## titanium nitride, point defect Pd_{Ti}, on 1 of 27 sublattice sites
r2SCAN results
energy of substitution: 6.16 eV

## trigonal Ag3 Au2 Mg4 in P-3m1, point defect Cd_{Ag} (14-fold site), on 1 of 12 sublattice sites
PBEsol results
energy of substitution: -0.03 eV

## monoclinic calcium hexafluorotitanate in C2/m, point defect Sr_{Ca}, on 1 of 4 sublattice sites
MACE-MPA-0 (machine-learned potential) results
remark: doubtful
energy of substitution: 0.11 eV

## monoclinic Cd7 S2 Se3 Te2 in Cm, point defect Sb_{Te} (site 2 of 2), on 1 of 6 sublattice sites
r2SCAN+D4 results
energy of substitution: 1.62 eV